Computed values

According to DFT-r2SCAN, CuHfSi (space group No. 194) has a density of states within about 0.2 eV of the Fermi level of 0.342 states/eV per atom.
According to DFT-r2SCAN, Au2LaPt (space group No. 15) (+0.8% uniaxial deformation along [100]) has a density of states within about 0.2 eV of the Fermi level of 0.366 states/eV per atom, an energy relative to the unstrained cell of 0.264 meV/atom and a uniaxial stress, positive in tension of 0.530 GPa.
According to DFT-r2SCAN, CaLu3Se4 (space group No. 65) has a density of states within about 0.2 eV of the Fermi level of 0.407 states/eV per atom, a shear modulus (Hill average) of 43.33 GPa, a Young's modulus (Hill average) of 110.4 GPa, a Poisson's ratio (Hill average) of 0.273, a longitudinal speed of sound in a polycrystal of 4.160 km/s and a transverse speed of sound in a polycrystal of 2.323 km/s.
At the DFT (LDA) level, CoCuInSb (space group No. 10) shows a density of states within about 0.2 eV of the Fermi level of 0.559 states/eV per atom.
At the DFT (LDA) level, IrCu3Al4 (space group Cmmm) shows a density of states within about 0.2 eV of the Fermi level of 0.231 states/eV per atom.
At the HSE03 level, AgGe2Ti (space group No. 129) (lattice fixed to that of HfAgGe2) shows a density of states within about 0.2 eV of the Fermi level of 0.492 states/eV per atom.
At the MS2 level, Al2C2NbZr3 (space group No. 156) (biaxially strained by -1% in the (0001) plane) shows a density of states within about 0.2 eV of the Fermi level of 0.346 states/eV per atom.
According to DFT-PBEsol, Cu8Nb (space group No. 139) (lattice fixed to that of NbRh8) has a density of states within about 0.2 eV of the Fermi level of 0.717 states/eV per atom.
According to DFT-r2SCAN, Ir7Zn (space group No. 225) (remark: doubtful) has a density of states within about 0.2 eV of the Fermi level of 0.703 states/eV per atom.
According to MS-B86bl, As2LiSrZn (space group No. 119) (lattice fixed to that of SrPdZnAs2) has a density of states within about 0.2 eV of the Fermi level of 0.386 states/eV per atom.
At the r2SCAN+SOC level, TiCu3 (space group Pm-3m) (on the lattice of TiPd3) shows a density of states within about 0.2 eV of the Fermi level of 1.210 states/eV per atom, a largest spin moment on one atom of 1.068 μB and a largest orbital moment on one atom, in size of 0.009 μB.
According to vdW-DF3-opt2, Ba2F2IrRhTa2 (space group No. 115) has a density of states within about 0.2 eV of the Fermi level of 0.809 states/eV per atom.